Simulation summary

Task: estimate the DFT-HSE06 result for the neutral Ta self-interstitial in rhombohedral Ta2AlC in No. 160 (28-atom cell, from the pure elements) (remark: doubtful: it includes the strain energy of another functional's geometry).
Answer: E_f 3.16 eV